DFT results

PET-OMat-S (machine-learned potential) gives MoMn2B4 (Immm) a cell volume per atom of 8.5 Å3/atom.
PET-OMat-S (machine-learned potential) gives RhAl2 (P-62m) a cell volume per atom of 14.6 Å3/atom.
HSE06+D3 predicts that ZnAs2F12 (P-1) has a cell volume per atom of 12.6 Å3/atom.
GGA-PBEsol gives NaAg2Bi3ZrS8 (C2/m) a cell volume per atom of 22.8 Å3/atom.
GGA-PBEsol predicts that ordered Ba2As0.5P0.5 (P4/mmm) has a cell volume per atom of 37.0 Å3/atom.
HSE06+D3(BJ) gives ordered Hf0.5Ti0.5SSe (P2/m) a cell volume per atom of 20.8 Å3/atom.
OFR2 predicts that Nb4CrFeB4 (P4/m) has a cell volume per atom of 11.3 Å3/atom.
GGA-PBEsol predicts that CuAgCdGeTe4 (C2) has a cell volume per atom of 29.6 Å3/atom.